First-principles data

HSE06 gives the Zr3Co2Cu3 (10-10) surface (P-62m, #189) (11.3 Å thick film) a density of states within about 0.2 eV of the Fermi level of 0.517 states/eV per atom.

PBEsol gives the (10-10) surface of ZrNiAuAl (P-3m1) (11.0 Å film) a density of states within about 0.2 eV of the Fermi level of 0.645 states/eV per atom.